Calculated properties

Calculations on a Ga atom (with a share of the trapped electrons; neighbours O at 1.87, 1.88 and 1.92 Å; nearest metal Ga at 2.41 Å; 2.88 Å from the defect) at interstitial H (charge -1; as a hydroxyl; nearest metals Ga at 2.6 Å, Ga at 2.7 Å, Ga at 2.8 Å, Ga at 2.9 Å and Ga at 3.0 Å) in In-Ga-O in the amorphous phase (In:Ga at. ratio 1:5) with LAK on r2SCAN geometries (remark: such values missed their lab check; a learned potential made the glass; metals trap two of the electrons, and in HSE06 such forms are almost never as stable as charge +1; includes a lasting rearrangement of the glass) yield a NQCC C_Q for Ga-71 of -22.8 MHz and an electric field gradient asymmetry parameter of 0.54.
With HSE06 on r2SCAN geometries, we obtain for a Ga atom (bonded to 4 O; 3.89 Å from the defect) at interstitial H (charge -1; as H on metal; nearest metals Ga at 1.5 Å, Zn at 2.1 Å, Ga at 2.5 Å, Ga at 2.8 Å and Ga at 2.9 Å) in Ga-Zn-O in the amorphous phase (Ga:Zn at. ratio 5:1) (remark: such values missed their lab check; a learned potential made the glass; usually not the lowest form at this charge; the sign means little, as η is near 1) a NQCC C_Q for Ga-71 of 21.5 MHz.